- NaSr4Sb3O12 [P21/c]: DFT-r2SCAN electron DOS effective mass 0.49 m₀, N_C (300 K) 8.7e+18 cm⁻³, spacing of the two lowest CBs 1.57 eV, m_h 3.3 m₀, hole DOS effective mass 3.5 m₀, N_V (300 K) 1.7e+20 cm⁻³
- BaTiO3 [C2/c]: DFT-r2SCAN electron DOS effective mass 16 m₀, N_C (300 K) 1.6e+21 cm⁻³, spacing of the two lowest CBs 0.00 eV, m_h 2.3 m₀, hole DOS effective mass 3.2 m₀, N_V (300 K) 1.4e+20 cm⁻³
- Fe6OF11 [P1]: r2SCAN+U electron DOS effective mass 21 m₀, N_C (300 K) 2.4e+21 cm⁻³, energy separation to the next conduction band of the same spin 0.10 eV, separation between the spin-up and spin-down conduction band minima 1.70 eV, hole DOS effective mass 28 m₀, N_V (300 K) 3.8e+21 cm⁻³
- In2SeS [P3m1]: r2SCAN+rVV10 electron DOS effective mass 0.21 m₀, N_C (300 K) 2.4e+18 cm⁻³, spacing of the two lowest CBs 2.01 eV, m_h 0.68 m₀, hole DOS effective mass 1.0 m₀, N_V (300 K) 2.7e+19 cm⁻³
- InAlO3 [P63/mmc]: DFT-r2SCAN electron DOS effective mass 0.30 m₀, N_C (300 K) 4e+18 cm⁻³, spacing of the two lowest CBs 1.45 eV, m_h 2.0 m₀, hole DOS effective mass 6.2 m₀, N_V (300 K) 3.9e+20 cm⁻³
- Cs2HgWCl6 [R-3m]: r2SCAN+U+rVV10 electron DOS effective mass 11 m₀, N_C (300 K) 9.7e+20 cm⁻³, energy separation to the next conduction band of the same spin 0.91 eV, m_h 0.84 m₀, hole DOS effective mass 0.87 m₀, N_V (300 K) 2e+19 cm⁻³
- CsRbV2Br8 [R-3]: r2SCAN+U+rVV10 electron DOS effective mass 6.9 m₀, N_C (300 K) 4.5e+20 cm⁻³, energy separation to the next conduction band of the same spin 0.01 eV, separation between the spin-up and spin-down conduction band minima 0.96 eV, m_h 8.2 m₀, hole DOS effective mass 7.8 m₀
- double perovskite Ba2GdRuO6: DFT-r2SCAN electron DOS effective mass 1.4 m₀, N_C (300 K) 4e+19 cm⁻³, energy separation to the next conduction band of the same spin 0.54 eV, m_h 2.4 m₀, hole DOS effective mass 3.2 m₀, N_V (300 K) 1.4e+20 cm⁻³
- Li4Tb3ErS8 [R-3m]: DFT-r2SCAN electron DOS effective mass 0.83 m₀, N_C (300 K) 1.9e+19 cm⁻³, spacing of the two lowest CBs 0.02 eV, m_h 0.96 m₀, hole DOS effective mass 2.7 m₀, N_V (300 K) 1.1e+20 cm⁻³
- Li2MgPuSe4 [P2/m]: DFT-r2SCAN electron DOS effective mass 12 m₀, N_C (300 K) 1.1e+21 cm⁻³, energy separation to the next conduction band of the same spin 0.00 eV, m_h 1.5 m₀, hole DOS effective mass 2.1 m₀, N_V (300 K) 7.5e+19 cm⁻³
- BaBiBSe4 [P21/m]: r2SCAN+rVV10 electron DOS effective mass 1.3 m₀, N_C (300 K) 3.9e+19 cm⁻³, spacing of the two lowest CBs 0.17 eV, m_h 0.79 m₀, hole DOS effective mass 1.0 m₀, N_V (300 K) 2.6e+19 cm⁻³
- ordered CaTe0.2Se0.8 [I4/m]: r2SCAN+rVV10 electron DOS effective mass 0.92 m₀, N_C (300 K) 2.2e+19 cm⁻³, spacing of the two lowest CBs 0.54 eV, m_h 0.73 m₀, hole DOS effective mass 1.2 m₀, N_V (300 K) 3.4e+19 cm⁻³
- KNOF2 [Pnma]: DFT-r2SCAN electron DOS effective mass 7.4 m₀, N_C (300 K) 5e+20 cm⁻³, spacing of the two lowest CBs 0.00 eV, m_h 21 m₀, hole DOS effective mass 34 m₀, N_V (300 K) 4.9e+21 cm⁻³
- C4H9Br2NO2 [P212121]: r2SCAN+rVV10 electron DOS effective mass 13 m₀, N_C (300 K) 1.2e+21 cm⁻³, spacing of the two lowest CBs 0.00 eV, m_h 25 m₀, hole DOS effective mass 20 m₀, N_V (300 K) 2.3e+21 cm⁻³
- K4NpS5 [I4/m]: r2SCAN+rVV10 electron DOS effective mass 6.6 m₀, N_C (300 K) 4.3e+20 cm⁻³, energy separation to the next conduction band of the same spin 0.25 eV, m_h 11 m₀, hole DOS effective mass 6.8 m₀, N_V (300 K) 4.4e+20 cm⁻³
- FeO [C2/c]: r2SCAN+U electron DOS effective mass 0.34 m₀, N_C (300 K) 4.9e+18 cm⁻³, energy separation to the next conduction band of the same spin 0.79 eV, m_h 9.3 m₀, hole DOS effective mass 13 m₀, N_V (300 K) 1.2e+21 cm⁻³
- SnTaV3O12 [R3c]: DFT-r2SCAN electron DOS effective mass 5.7 m₀, N_C (300 K) 3.4e+20 cm⁻³, spacing of the two lowest CBs 0.00 eV, m_h 4.5 m₀, hole DOS effective mass 4.9 m₀, N_V (300 K) 2.7e+20 cm⁻³
- C18H16N2S3 [C2/c]: r2SCAN+rVV10 electron DOS effective mass 6.8 m₀, N_C (300 K) 4.4e+20 cm⁻³, spacing of the two lowest CBs 0.00 eV, m_h 18 m₀, hole DOS effective mass 11 m₀, N_V (300 K) 9.8e+20 cm⁻³
- Cs3NaCu2Cl6 [P-3m1]: r2SCAN+rVV10 electron DOS effective mass 0.60 m₀, N_C (300 K) 1.2e+19 cm⁻³, spacing of the two lowest CBs 1.60 eV, m_h 9.1 m₀, hole DOS effective mass 22 m₀, N_V (300 K) 2.6e+21 cm⁻³
- K4CdPd3O8 [C2/m]: DFT-r2SCAN electron DOS effective mass 1.8 m₀, N_C (300 K) 5.9e+19 cm⁻³, spacing of the two lowest CBs 0.25 eV, m_h 2.0 m₀, hole DOS effective mass 2.3 m₀, N_V (300 K) 8.6e+19 cm⁻³
- Rb2NaInBr6 [I4/m]: r2SCAN+rVV10 electron DOS effective mass 0.47 m₀, N_C (300 K) 8.2e+18 cm⁻³, spacing of the two lowest CBs 2.63 eV, m_h 2.5 m₀, hole DOS effective mass 7.8 m₀, N_V (300 K) 5.5e+20 cm⁻³
- MnGa2AlS6 [C2/c]: DFT-r2SCAN electron DOS effective mass 1.7 m₀, N_C (300 K) 5.5e+19 cm⁻³, energy separation to the next conduction band of the same spin 0.17 eV, m_h 2.3 m₀, hole DOS effective mass 2.4 m₀, N_V (300 K) 9.4e+19 cm⁻³
- ordered RbBr0.25Cl0.75 [Cmmm]: r2SCAN+rVV10 electron DOS effective mass 0.41 m₀, N_C (300 K) 6.7e+18 cm⁻³, spacing of the two lowest CBs 0.97 eV, m_h 5.0 m₀, hole DOS effective mass 6.0 m₀, N_V (300 K) 3.7e+20 cm⁻³
- Mg3N2 [Ia-3]: DFT-r2SCAN electron DOS effective mass 0.22 m₀, N_C (300 K) 2.5e+18 cm⁻³, spacing of the two lowest CBs 1.06 eV, m_h 4.4 m₀, hole DOS effective mass 16 m₀, N_V (300 K) 1.6e+21 cm⁻³
- Ca2SiS4 [P21/m]: DFT-r2SCAN electron DOS effective mass 0.67 m₀, N_C (300 K) 1.4e+19 cm⁻³, spacing of the two lowest CBs 0.55 eV, m_h 0.99 m₀, hole DOS effective mass 1.3 m₀, N_V (300 K) 3.8e+19 cm⁻³
- monoclinic PrAl3(BO3)4: DFT-r2SCAN electron DOS effective mass 2.8 m₀, N_C (300 K) 1.2e+20 cm⁻³, spacing of the two lowest CBs 0.43 eV, m_h 4.0 m₀, hole DOS effective mass 4.3 m₀, N_V (300 K) 2.2e+20 cm⁻³
- Tl2AgIrCl6 [Fm-3m]: r2SCAN+rVV10 electron DOS effective mass 0.85 m₀, N_C (300 K) 1.9e+19 cm⁻³, spacing of the two lowest CBs 1.99 eV, m_h 3.7 m₀, hole DOS effective mass 17 m₀, N_V (300 K) 1.7e+21 cm⁻³
- FrNa2Cu3P2 [R-3m]: DFT-r2SCAN electron DOS effective mass 0.24 m₀, N_C (300 K) 2.9e+18 cm⁻³, spacing of the two lowest CBs 1.24 eV, m_h 0.51 m₀, hole DOS effective mass 1.1 m₀, N_V (300 K) 2.7e+19 cm⁻³
- PaSnSe3 [P21/m]: r2SCAN+rVV10 electron DOS effective mass 1.0 m₀, N_C (300 K) 2.6e+19 cm⁻³, energy separation to the next conduction band of the same spin 0.26 eV, m_h 8.6 m₀, hole DOS effective mass 9.9 m₀, N_V (300 K) 7.8e+20 cm⁻³
- Rb2PdICl3 [Amm2]: r2SCAN+rVV10 electron DOS effective mass 1.4 m₀, N_C (300 K) 4e+19 cm⁻³, spacing of the two lowest CBs 3.83 eV, m_h 2.2 m₀, hole DOS effective mass 6.5 m₀, N_V (300 K) 4.2e+20 cm⁻³
- BaHgCdBr6 [P312]: r2SCAN+rVV10 electron DOS effective mass 0.50 m₀, N_C (300 K) 8.8e+18 cm⁻³, spacing of the two lowest CBs 1.31 eV, m_h 3.5 m₀, hole DOS effective mass 5.8 m₀, N_V (300 K) 3.5e+20 cm⁻³
- KBaNpS4 [I4mm]: r2SCAN+rVV10 electron DOS effective mass 8.5 m₀, N_C (300 K) 6.2e+20 cm⁻³, energy separation to the next conduction band of the same spin 0.05 eV, m_h 4.1 m₀, hole DOS effective mass 5.2 m₀, N_V (300 K) 3e+20 cm⁻³